DFT results

## Mo₂MnGaN (space group P4/mmm)
r2SCAN meta-GGA results
mean Bader charge (Mo): 0.60 e
mean Bader charge (Mn): 0.71 e
mean Bader charge (Ga): -0.27 e
mean Bader charge (N): -1.63 e

## PtAu₂Sb₆ (space group P3̄1m)
r2SCAN+rVV10 results
mean Bader charge (Pt): -0.83 e
mean Bader charge (Au): -0.67 e
mean Bader charge (Sb): 0.36 e

## Sr8RhPd2 (space group C2/m)
r2SCAN+rVV10 results
mean Bader charge (Sr): 0.81 e
mean Bader charge (Rh): -2.51 e
mean Bader charge (Pd): -1.99 e

## Lu₂(CN₂)₃ (lutetium carbodiimide) (space group R3̄c)
r2SCAN meta-GGA results
mean Bader charge (Lu): 2.21 e
mean Bader charge (C): 1.83 e
mean Bader charge (N): -1.65 e

## Hf₃Ni₂Zn₃ (space group P6̄2m)
r2SCAN meta-GGA results
mean Bader charge (Hf): 1.51 e
mean Bader charge (Ni): -1.43 e
mean Bader charge (Zn): -0.56 e

## Sr₃Ca₅Mn₇FeO₂₄ (space group Cm)
r2SCAN+U results
mean Bader charge (Sr): 1.62 e
mean Bader charge (Ca): 1.62 e
mean Bader charge (Mn): 2.02 e
mean Bader charge (Fe): 1.98 e
mean Bader charge (O): -1.21 e

## Ba₆Sb₂AsBr₃ (space group C2/m)
r2SCAN+rVV10 results
mean Bader charge (Ba): 1.36 e
mean Bader charge (Sb): -1.84 e
mean Bader charge (As): -1.88 e
mean Bader charge (Br): -0.87 e

## SrGa2I8 (space group C2/m)
r2SCAN+rVV10 results
mean Bader charge (Sr): 1.55 e
mean Bader charge (Ga): 1.05 e
mean Bader charge (I): -0.46 e

## La₆MnTe₂ (space group P6̄2m)
r2SCAN+rVV10 results
mean Bader charge (La): 0.77 e
mean Bader charge (Mn): -1.49 e
mean Bader charge (Te): -1.56 e

## CsRbAgF₄ (space group Cmcm)
r2SCAN meta-GGA results
mean Bader charge (Cs): 0.91 e
mean Bader charge (Rb): 0.91 e
mean Bader charge (Ag): 1.21 e
mean Bader charge (F): -0.76 e

## Mg₂Pd₈Se (space group Immm)
r2SCAN meta-GGA results
mean Bader charge (Mg): 1.61 e
mean Bader charge (Pd): -0.39 e
mean Bader charge (Se): -0.07 e

## PuSbSe (space group P4/nmm)
r2SCAN+rVV10 results
mean Bader charge (Pu): 1.60 e
mean Bader charge (Sb): -0.42 e
mean Bader charge (Se): -1.18 e